TaMoS₄ [Pm], 2D form, 2-layer slab; PBE+D3(BJ); cleavage energy Ecl: 0.63 J/m^2
Hf₂TiSnS₈ [Cm], 2D form, 1 ML; PBE+D3(BJ); cleavage energy Ecl: 0.39 J/m^2
Cu₂WP₂Cl₂ [Fmm2], 2D form, 3-layer slab; r2SCAN+D3(BJ); cleavage energy Ecl: 0.44 J/m^2
β-H₂NiO₂, 2D form, 4-layer slab; LDA; cleavage energy Ecl: 1.07 J/m^2